{"formula": "gaseous CoCp(CO)(NMe3)", "case": "name: carbonyl(cyclopentadienyl)(trimethylamine)cobalt", "xc": "ωB97X-D3(BJ)", "remark": "a ground state's spin is unsure", "Hirshfeld charge on the Co atom [e]": 0.09, "Hirshfeld charge on the cyclopentadienyl ligand [e]": -0.22, "Hirshfeld charge on the carbonyl ligand [e]": -0.07, "Hirshfeld charge on the trimethylamine ligand [e]": 0.21, "Hirshfeld spin population on the Co atom": 1.85, "Hirshfeld spin population on the cyclopentadienyl ligand": 0.16}
{"formula": "gaseous Co(MeCp)(chd)", "case": "name: (1,3-cyclohexadiene)(methylcyclopentadienyl)cobalt", "xc": "ωB97X-D3(BJ)", "Hirshfeld charge on the Co atom [e]": 0.09, "Hirshfeld charge on the methylcyclopentadienyl ligand [e]": -0.01, "Hirshfeld charge on the 1,3-cyclohexadiene ligand [e]": -0.08}